Simulation summary

| crystal | symmetry | theory | remark | excess enthalpy over a mechanical mixture of R-3m Co2PtAl4 and R-3m Rh2PtAl4 [meV per atom] |
|---|---|---|---|---|
| monoclinic Co-Rh-Pt-Al compound CoRhPtAl4 | C2/m | optB88-vdW | doubtful: it includes the strain energy of another functional's geometry | 5.997 |